Simulation summary

* Y6N3SeS2 in C2/m: r2SCAN ΔE_f -2.04 eV/atom
* CsLiFe2Cl8 in C2/m: r2SCAN+U+rVV10 ΔE_f -1.44 eV/atom
* Y3Cu2Ge4 in C2/m: r2SCAN ΔE_f -0.77 eV/atom
* Sr3Ni6As2P4 in Immm: r2SCAN ΔE_f -0.83 eV/atom